Calculated properties

CsAcW2O7 (P4/mmm, #123) by r2SCAN+U → average net Bader charge per Cs atom 0.91 e, average net Bader charge per Ac atom 2.30 e, average net Bader charge per W atom 2.83 e, average net Bader charge per O atom -1.27 e
Fe2Ni8Pd (C2/m, #12) by r²SCAN → average net Bader charge per Fe atom 0.46 e, average net Bader charge per Ni atom -0.07 e, average net Bader charge per Pd atom -0.40 e
Mg2Pd3P (R-3m) by r²SCAN → average net Bader charge per Mg atom 1.59 e, average net Bader charge per Pd atom -0.91 e, average net Bader charge per P atom -0.44 e
V7C3 (Pnma, #62) by r²SCAN → average net Bader charge per V atom 0.81 e, average net Bader charge per C atom -1.88 e
Y3MgZn (Cmcm) by r²SCAN → average net Bader charge per Y atom 0.94 e, average net Bader charge per Mg atom -0.69 e, average net Bader charge per Zn atom -1.97 e
denningite-type MnTe2O5 by r2SCAN+U → average net Bader charge per Mn atom 1.58 e, average net Bader charge per Te atom 2.38 e, average net Bader charge per O atom -1.27 e
K2MgHfTe4 (P2/m) by r2SCAN+rVV10 → average net Bader charge per K atom 0.78 e, average net Bader charge per Mg atom 1.64 e, average net Bader charge per Hf atom 1.92 e, average net Bader charge per Te atom -1.28 e
PbZn(SO4)2 (R-3, #148) by r²SCAN → average net Bader charge per Pb atom 1.59 e, average net Bader charge per Zn atom 1.51 e, average net Bader charge per S atom 4.06 e, average net Bader charge per O atom -1.40 e
MoPd6Pt2 (C2/m, #12) by r²SCAN → average net Bader charge per Mo atom 1.24 e, average net Bader charge per Pd atom -0.07 e, average net Bader charge per Pt atom -0.40 e
Ta3Ru2Rh (P4/mmm, #123) by r²SCAN → average net Bader charge per Ta atom 1.17 e, average net Bader charge per Ru atom -1.19 e, average net Bader charge per Rh atom -1.13 e
La3Pt7Cu2 (R-3m, #166) by r²SCAN → average net Bader charge per La atom 1.61 e, average net Bader charge per Pt atom -0.73 e, average net Bader charge per Cu atom 0.15 e
Hf3TaMn3Fe5 (P3m1, #156) by r²SCAN → average net Bader charge per Hf atom 1.31 e, average net Bader charge per Ta atom 0.60 e, average net Bader charge per Mn atom -0.48 e, average net Bader charge per Fe atom -0.62 e
TiCu4Zn (F-43m, #216) by r²SCAN → average net Bader charge per Ti atom 1.43 e, average net Bader charge per Cu atom -0.37 e, average net Bader charge per Zn atom 0.03 e
La3Au2 (I4/mmm) by r²SCAN → average net Bader charge per La atom 1.09 e, average net Bader charge per Au atom -1.62 e
Y8CTe4S3 (R-3m, #166) by r²SCAN → average net Bader charge per Y atom 1.69 e, average net Bader charge per C atom -2.54 e, average net Bader charge per Te atom -1.42 e, average net Bader charge per S atom -1.76 e
CaAuZn2Sn (I4mm, #107) by r²SCAN → average net Bader charge per Ca atom 1.45 e, average net Bader charge per Au atom -1.21 e, average net Bader charge per Zn atom 0.16 e, average net Bader charge per Sn atom -0.55 e
UAs2 (Pnma, #62) by r²SCAN → average net Bader charge per U atom 1.66 e, average net Bader charge per As atom -0.83 e
Sc2CoIn8 (P4/mmm, #123) by r²SCAN → average net Bader charge per Sc atom 1.38 e, average net Bader charge per Co atom -0.49 e, average net Bader charge per In atom -0.28 e
Li2TaNbO4 (P-6m2) by r²SCAN → average net Bader charge per Li atom 0.91 e, average net Bader charge per Ta atom 1.85 e, average net Bader charge per Nb atom 1.79 e, average net Bader charge per O atom -1.36 e
Li2CdSn (F-43m, #216) by r²SCAN → average net Bader charge per Li atom 0.87 e, average net Bader charge per Cd atom -0.46 e, average net Bader charge per Sn atom -1.28 e
Sc6Cu2Au (Immm, #71) by r²SCAN → average net Bader charge per Sc atom 1.15 e, average net Bader charge per Cu atom -1.95 e, average net Bader charge per Au atom -2.99 e
HfCo2Si2 (I4/mmm, #139) by r²SCAN → average net Bader charge per Hf atom 1.77 e, average net Bader charge per Co atom -0.73 e, average net Bader charge per Si atom -0.15 e
Mg2Pd8Sn (C2/m, #12) by r²SCAN → average net Bader charge per Mg atom 1.60 e, average net Bader charge per Pd atom -0.51 e, average net Bader charge per Sn atom 0.85 e
VCo2Ir (P4/mmm) by r²SCAN → average net Bader charge per V atom 1.22 e, average net Bader charge per Co atom -0.05 e, average net Bader charge per Ir atom -1.12 e
K3AgS2 (R-3c, #167) by r2SCAN+rVV10 → average net Bader charge per K atom 0.79 e, average net Bader charge per Ag atom 0.07 e, average net Bader charge per S atom -1.23 e
CaPtGe3 (I4mm, #107) by r²SCAN → average net Bader charge per Ca atom 1.45 e, average net Bader charge per Pt atom -1.27 e, average net Bader charge per Ge atom -0.06 e
Ca3LaRh8 (R3m, #160) by r²SCAN → average net Bader charge per Ca atom 1.34 e, average net Bader charge per La atom 1.43 e, average net Bader charge per Rh atom -0.68 e
BaCu3Ga2 (Cmcm) by r²SCAN → average net Bader charge per Ba atom 1.20 e, average net Bader charge per Cu atom -0.36 e, average net Bader charge per Ga atom -0.06 e
Pt6AuZn (P4/mmm, #123) by r²SCAN → average net Bader charge per Pt atom -0.15 e, average net Bader charge per Au atom 0.06 e, average net Bader charge per Zn atom 0.83 e
Li6OCl4 (R-3c) by r²SCAN → average net Bader charge per Li atom 0.90 e, average net Bader charge per O atom -1.73 e, average net Bader charge per Cl atom -0.92 e
ScTiCu4ZnAl (P4/mmm, #123) by r²SCAN → average net Bader charge per Sc atom 1.51 e, average net Bader charge per Ti atom 1.35 e, average net Bader charge per Cu atom -0.90 e, average net Bader charge per Zn atom -0.07 e, average net Bader charge per Al atom 0.82 e
NdCo4B (P6/mmm, #191) by r²SCAN → average net Bader charge per Nd atom 1.45 e, average net Bader charge per Co atom -0.23 e, average net Bader charge per B atom -0.53 e